DFT results

When fcc Ir(100) with 4.2 × 10¹⁴ O atoms/cm², randomly deposited and annealed (mean of 2 samples, 118 Å² surface cell) is calculated with PBEsol + Boltzmann transport (remark: the same calculation in r2SCAN missed its lab check), the degree of diffuse electron scattering, 1 - p (0 when purely specular) is 0.684 and the slope of film resistivity versus inverse thickness per surface, thick-film limit is 5.02 μΩ cm nm.